Calculated properties

At the r2SCAN+rVV10 with HSE06 band edges level, cubic Si (110) grown on orthorhombic Bi2SiO5 (110), fit 2 shows a valence band offset (film relative to the substrate) of 1.97 eV and a conduction band offset (film relative to the substrate) of -0.650 eV.